Crystal	Case	Theory	Remark	Result
α-cristobalite SiO2(101) surface with 4.9 single silanol groups per nm²	C atom (in C6H20Hf2N3O3; bonded to 3 H and N; one of 6 alike) of the adsorbed product of the step Hf-O-H* + Hf(NMe2)4 → Hf-O-Hf(NMe2)3* + HNMe2 (earlier: HfCl4 binds at O-H and loses Cl as HCl, then H2O replaces the grafted group's Cl with OH, releasing HCl (three times)), coverage 0.61 per nm²	r²SCAN+rVV10	the product may have lower forms	d_min(C–H) 1.09 Å; longest C–H bond 1.10 Å; length of the C–N bond 1.46 Å; z coordinate relative to the highest non-hydrogen atom of the slab without adsorbate 2.5 Å
Ru(0001) with a quarter monolayer of atomic oxygen adsorbed at hcp hollows in a (2×2) arrangement	C atom (in C6H18N3Si; bonded to 3 H and N; one of 6 alike) of reacted SiH(NMe2)3 (split into C6H18N3Si (on O) and H (on Ru)), coverage 0.99 per nm²	r²SCAN+rVV10	other products may be lower	d_min(C–H) 1.09 Å; longest C–H bond 1.10 Å; length of the C–N bond 1.45 Å; z coordinate relative to the highest non-hydrogen atom of the slab without adsorbate 3.1 Å
clean CoSi2(111) surface with Si–Co–Si trilayer termination	C atom (in C2H5Zn; bonded to 3 H and C) of reacted ZnEt2 (split into C2H5Zn (on Co and Si) and C2H5 (on Si)), coverage 0.91 per nm²	r²SCAN+rVV10	other products may be lower	d_min(C–H) 1.09 Å; longest C–H bond 1.10 Å; bond length d(C-C) 1.52 Å; z coordinate relative to the highest non-hydrogen atom of the slab without adsorbate 3.6 Å
hydroxylated α-Al2O3 (0001) facet with bridge-bonded OH at a surface concentration of 15.3/nm²	C atom (bonded to 3 H and Al; one of 2 alike) of intact adsorbed AlMe2F, coverage 0.73 per nm²	r²SCAN+rVV10	-	d_min(C–H) 1.09 Å; longest C–H bond 1.10 Å; length of the C–Al bond 1.97 Å; z coordinate relative to the highest non-hydrogen atom of the slab without adsorbate 2.8 Å
pristine RuAl(110)	C atom (bonded to 3 H and C; one of 2 alike) of intact adsorbed HNEt2, coverage 1.00 per nm²	r²SCAN+rVV10	-	d_min(C–H) 1.09 Å; longest C–H bond 1.11 Å; bond length d(C-C) 1.51 Å; z coordinate relative to the highest non-hydrogen atom of the slab without adsorbate 3.0 Å
(111) surface of iridium with 25% of its fcc hollows occupied by oxygen in a 2×2 superstructure	C atom (bonded to 3 H and In; one of 3 alike) of intact adsorbed InMe3, coverage 0.98 per nm²	r²SCAN+rVV10	at best metastable, as a reacted form is lower	d_min(C–H) 1.09 Å; longest C–H bond 1.10 Å; length of the C–In bond 2.20 Å; z coordinate relative to the highest non-hydrogen atom of the slab without adsorbate 2.0 Å
hydroxylated monoclinic HfO2(-111), with 2.3 terminal OH and 2.3 bridging OH per nm²	C atom (in C4H12HfN2; bonded to 3 H and N; one of 4 alike) of the adsorbed product of the step O-H* + O-Hf(NMe2)3* → (O)2Hf(NMe2)2* + HNMe2 (earlier: Hf(NMe2)4 binds at O-H and loses NMe2 as HNMe2), coverage 0.76 per nm²	r²SCAN+rVV10	the product may have lower forms	d_min(C–H) 1.09 Å; longest C–H bond 1.10 Å; length of the C–N bond 1.45 Å; z coordinate relative to the highest non-hydrogen atom of the slab without adsorbate 2.4 Å
Mo(110) with one threefold-site O atom per two top-layer Mo atoms (2×1 periodicity)	C atom (in C11H13Hf; bonded to 3 H and Hf) of reacted HfCp2Me2 (split into C11H13Hf (on O) and CH3 (on Mo)), coverage 0.89 per nm²	r²SCAN+rVV10	other products may be lower	d_min(C–H) 1.09 Å; longest C–H bond 1.11 Å; length of the C–Hf bond 2.29 Å; z coordinate relative to the highest non-hydrogen atom of the slab without adsorbate 2.0 Å